DFT-r2SCAN gives Cu3TaSe2S2 (space group Cmm2) a ρ of 5.68 g/cm^3, an energy above the lowest-energy combination of other phases of -2 meV/atom and a crystal binding energy relative to isolated atoms of 4.49 eV per atom.

DFT-PBEsol predicts that Ga₄Ti₉V₃ (space group R32) has a ρ of 5.95 g/cm^3 and a Fermi-level density of states of 1.51 per eV per atom.

DFT-r2SCAN predicts that BaF₆Li₂Pb (space group Fm3̄m) has a ρ of 6.49 g/cm^3, an energy above the lowest-energy combination of other phases of 16 meV/atom and a crystal binding energy relative to isolated atoms of 4.61 eV per atom.

DFT-r2SCAN predicts that SrAuP (space group P-6m2) has a ρ of 7.51 g/cm^3, a crystal binding energy relative to isolated atoms of 3.90 eV per atom and a Fermi-level density of states of 0.22 per eV per atom.

DFT-PBE gives CuFeSb (space group P4/nmm) a ρ of 8.26 g/cm^3, an energy above the lowest-energy combination of other phases of 48 meV/atom, a crystal binding energy relative to isolated atoms of 3.67 eV per atom and a Fermi-level density of states of 0.36 per eV per atom.

DFT-r2SCAN predicts that Fe₂Ni₅Si (space group P4/mmm) has a ρ of 8.30 g/cm^3, an energy above the lowest-energy combination of other phases of 33 meV/atom, a crystal binding energy relative to isolated atoms of 4.90 eV per atom and a Fermi-level density of states of 0.55 per eV per atom.

DFT-r2SCAN gives BaGe₄Na₂ (space group I4̄2m) a ρ of 4.01 g/cm^3, an energy above the lowest-energy combination of other phases of 101 meV/atom and a crystal binding energy relative to isolated atoms of 3.11 eV per atom.

r2SCAN+rVV10 gives Al₃O₆Sb (space group P3̄) a ρ of 4.46 g/cm^3, an energy above the lowest-energy combination of other phases of 28 meV/atom and a crystal binding energy relative to isolated atoms of 5.98 eV per atom.

DFT-r2SCAN gives Cd₆Hg₃Li₂S₉ (space group P1) a ρ of 5.39 g/cm^3, an energy above the lowest-energy combination of other phases of 25 meV/atom and a crystal binding energy relative to isolated atoms of 2.61 eV per atom.

r2SCAN+rVV10 predicts that HoScO2Br2 (space group Amm2) has a ρ of 5.61 g/cm^3.

r2SCAN+rVV10 predicts that AuFeI₆K₂ (space group P2₁/c) has a ρ of 4.99 g/cm^3, an energy above the lowest-energy combination of other phases of 79 meV/atom and a crystal binding energy relative to isolated atoms of 2.68 eV per atom.

DFT-r2SCAN predicts that S₃SeTh₂ (space group Pmc2₁) has a ρ of 7.60 g/cm^3, an energy above the lowest-energy combination of other phases of 7 meV/atom and a crystal binding energy relative to isolated atoms of 6.12 eV per atom.

DFT-PBE predicts that NpCo2Si2 (space group I4/mmm) has a ρ of 9.36 g/cm^3, an energy above the lowest-energy combination of other phases of -48 meV/atom, a crystal binding energy relative to isolated atoms of 5.40 eV per atom and a Fermi-level density of states of 1.52 per eV per atom.

DFT-r2SCAN gives VRe5B3 (space group C222) (no spin) a ρ of 16.58 g/cm^3, a crystal binding energy relative to isolated atoms of 7.14 eV per atom and a Fermi-level density of states of 0.432 per eV per atom.

r2SCAN+U predicts that AlBCoO₄ (space group I4̄) has a ρ of 3.74 g/cm^3 and an energy above the lowest-energy combination of other phases of 50 meV/atom.

r2SCAN+rVV10 gives O₄SiZr (space group I4₁/amd) a ρ of 4.66 g/cm^3, an energy above the lowest-energy combination of other phases of -51 meV/atom and a crystal binding energy relative to isolated atoms of 7.18 eV per atom. As measured, it has a density of 4.7 g/cm³ (zircon, mineral).